We ran DFT-PBEsol on orthorhombic Ru3Ni3Co2 (#71) (remark: doubtful: two programs disagree under PBEsol) and found that its mixing energy relative to CoNi3 and CoRu3 in the P4/mmm structure is 61.10 meV atom⁻¹. When tetragonal RuNi2Co (#139) is calculated with RPA@PBEsol (remark: doubtful: it includes the strain energy of another functional's geometry), the mixing energy relative to CoNi3 and CoRu3 in the P4/mmm structure is 139.5 meV atom⁻¹.